First-principles data

compound; case; method; remark; initial-state Zn 1s binding energy relative to the average for zinc in the defect-free film [eV]; Zn 1s BE shift (initial state only, same atom, defective minus pristine) [eV]
amorphous In-Ga-Zn-O (In:Ga:Zn = 1:2:1); "Zn atom (bonded to 4 O; 3.39 Å from the defect) at an O vacancy (charge 0; the missing O was bonded to 3 Ga; nearest metals Ga at 1.5 Å, Ga at 1.7 Å, Ga at 2.6 Å, Ga at 3.4 Å and Zn at 3.4 Å)"; r2SCAN; "not checked against measurements; a learned potential made the glass; with the core hole its sign may differ"; 0.01; -0.07
reduced-density amorphous InGaZnO4 (ρ = 5.53 g cm⁻³); "Zn atom (bonded to 4 O; 3.48 Å from the defect) at an O vacancy (charge +2; the missing O was bonded to 1 In, 2 Ga and 1 Zn; nearest metals In at 2.4 Å, Ga at 2.5 Å, Zn at 2.5 Å, Ga at 2.7 Å and Ga at 3.3 Å)"; r2SCAN; "not checked against measurements; a learned potential made the glass; without the cell's charged background, about 0.2 eV higher per unit of positive charge; with the core hole its sign may differ"; -0.11; -0.10
amorphous In-Zn oxide (In:Zn = 1:2); "Zn atom (bonded to 4 O; to 5 O without the defect; 2.33 Å from the defect) at interstitial H (charge -1; as H on metal; nearest metals Zn at 1.6 Å, Zn at 1.8 Å, Zn at 2.3 Å, Zn at 3.1 Å and In at 3.3 Å)"; r2SCAN; "not checked against measurements; a learned potential made the glass; usually not the lowest form at this charge; includes a lasting rearrangement of the glass; without the cell's charged background, about 0.2 eV higher per unit of positive charge; with the core hole its sign may differ"; 0.10; 0.32
amorphous In-Ga-Zn oxide (In:Ga:Zn = 1:3:6); "Zn atom (bonded to 4 O; 2.76 Å from the defect) at an O vacancy holding two H (charge 0; as two H on metals; the missing O was bonded to 1 Ga and 3 Zn; nearest metals Zn at 2.0 Å, Zn at 2.1 Å, Ga at 2.6 Å, Zn at 2.8 Å and Zn at 3.3 Å)"; r2SCAN; "not checked against measurements; a learned potential made the glass; with the core hole its sign may differ"; 0.12; 0.38